Calculated properties

Calculations on NbTiSSe3 (P3m1) with GFN1-xTB (tight binding) (remark: doubtful: it relaxed to a cell whose proportions differ from the given one's by over 8%) yield a computed bandgap of 0.00 eV. Calculations on MnRh2 (C2/m) with WC (remark: not the ground state) yield a computed bandgap of 0.00 eV. With BEEF-vdW, we obtain for GeNiPd (P4/nmm) a D(E) averaged from about 0.2 eV below to about 0.2 eV above E<sub>F</sub> of 0.189 states/eV per atom. Calculations on Au<sub>2</sub>Ge<sub>2</sub>YZr (P3m1) with MACE-MPA-0 (machine-learned potential) yield a Hill shear modulus of 39.63 GPa, a Young's modulus E in the Hill approximation of 104.2 GPa, a C<sub>11</sub> of 158.0 GPa, a C<sub>12</sub> of 81.17 GPa, a C<sub>13</sub> of 75.61 GPa and a C<sub>33</sub> of 95.70 GPa. Calculations on CuRh<sub>4</sub> (I4/m) with WC (remark: doubtful: it includes the strain energy of another functional's geometry) yield a formation energy per atom of 0.04 eV/atom. With GGA-PBEsol, we obtain for wurtzite MgSe (P6<sub>3</sub>mc) a S-wave velocity of the polycrystalline material of 2.102 km s⁻¹ and a Debye temperature from elastic constants of 237.4 K. With HSE, we obtain for Ge<sub>2</sub>NbSb<sub>2</sub>Zr (P4mm) a computed bandgap of 0.00 eV. Calculations on Mg<sub>2</sub>Pb<sub>3</sub>S<sub>3</sub>Se<sub>2</sub> (R-3m) with optB88-vdW yield a hole effective mass (harmonic mean over directions) of 0.252 m_0.